Computed values

When Ta2C(0001) [P-3m1] deposited on HfO2(101) [P4_2/nmc] is calculated with r2SCAN+rVV10 (remark: this method failed a lab check: work of separation), the W_sep is 2.15 J/m2.
We ran r2SCAN with hybrid band edges on amorphous Sm0.9Nb0.1O1.6 on GaN (remark: a learned potential made the glass; 4f levels left out) and found that its hole barrier height is 0.943 eV.
When LiO(10-10) [P6_3/mmc] deposited on Ba3In2O6(001) [I4/mmm] is calculated with r2SCAN+rVV10, the W_sep is 0.764 J/m2, the minimum atom–atom distance between film and substrate is 1.78 Å and the interface dipole Δ is -1.01 eV.
We ran r2SCAN+rVV10 on WTe2(001) [Pmn2_1] deposited on HfZrO4(110) [P-1] [baddeleyite (110)] and found that its minimum atom–atom distance between film and substrate is 2.91 Å and its interface dipole Δ is -0.156 eV.
When Pmmn CuTe(001) on F-43m GaP(110) is calculated with r2SCAN+rVV10 (remark: this method failed a lab check: work of separation), the W_sep is 0.292 J/m2.
When SiTe2(0001) [P-3m1] deposited on Ni3P(110) [I-4] is calculated with r2SCAN+rVV10, the W_sep is 1.04 J/m2, the minimum atom–atom distance between film and substrate is 2.46 Å and the work function difference (SiTe2 minus Ni3P) is -0.399 eV.
We ran r2SCAN on Sb on amorphous SiO2 (remark: a learned potential made the glass) and found that its effective workfunction Φ_eff is 4.09 eV, its Φ_m of the separated electrode is 4.20 eV and its unrelaxed W_sep is 0.027 J/m2.
When In(101) on a MgF2(110) substrate is calculated with r2SCAN+rVV10 (remark: this method failed a lab check: a work of adhesion's change between two substrates), the W_sep is 0.400 J/m2, the W_ad (capped at 2γ_metal) is 0.404 J/m2 and the wetting angle θ is 103 degrees.
We ran r2SCAN+rVV10 on GaSb(110) [F-43m] deposited on Gd2O3(110) [Ia-3] and found that its W_sep is 0.575 J/m2, its minimum atom–atom distance between film and substrate is 1.87 Å and its interface dipole Δ is 1.38 eV.
We ran r2SCAN on AlSb(001) covered by Pt2Si and found that its interfacial energy is -0.0488 J/m2.
We ran r2SCAN+rVV10 on InAs(110) [F-43m] deposited on Ba3W2O9(01-12) [R-3c] and found that its W_sep is 0.575 J/m2, its minimum atom–atom distance between film and substrate is 2.29 Å and its interface dipole Δ is 1.25 eV.
When HfSiS(001) [P4/nmm] deposited on BaCu4S3(021) [Cmcm] is calculated with r2SCAN+rVV10, the minimum atom–atom distance between film and substrate is 2.29 Å and the interface dipole Δ is 0.405 eV.
When Fm-3m CaTe(100) on I4/mmm Ca4As2O(001), fit 2 is calculated with r2SCAN+rVV10 with HSE06 band edges, the E_v(CaTe) - E_v(Ca4As2O) is -0.665 eV and the E_c(CaTe) - E_c(Ca4As2O) is -0.500 eV.
When Ru(10-10) [P6_3/mmc] deposited on K2MgH4(001) [I4/mmm] is calculated with r2SCAN+rVV10, the minimum atom–atom distance between film and substrate is 1.72 Å and the interface dipole Δ is 4.18 eV.
We ran r2SCAN+rVV10 on WSi2(001) [I4/mmm] deposited on La2O2Te(101) [I4/mmm], lattice match 2 (remark: this method failed a lab check: work of separation) and found that its W_sep is 0.776 J/m2.
We ran HSE06+SOC on the interface of GaAs1−xSbx (x = 0.0625) with Ge, coherently strained to (110)-oriented GaAs0.875Sb0.125 and found that its E_v(GaAs0.9375Sb0.0625) - E_v(Ge) is -0.511 eV, its theoretical bandgap of GaAs0.9375Sb0.0625 is 1.02 eV and its theoretical bandgap of Ge is 0.526 eV.